As measured, LaPO4 (monazite, P21/c) has a density of 5.08 g/cm³ (calculated from cell). At the PBE level, LaPO4 (space group Cmcm) shows a density of 5.366 g/cm³, a mean distance to the nearest neighbour of 1.769 Å, a lattice constant a of 3.924 Å, a lattice constant b of 13.18 Å, a lattice constant c of 5.598 Å and a mean distance from the P site to its 6 nearest neighbours of 1.946 Å.

At the PBEsol level, TaNbN₂ (space group P6̄m2) shows a density of states within about 0.2 eV of the Fermi level of 0.189 states/eV per atom and a mean Fermi velocity of 4.602 10⁵ m/s.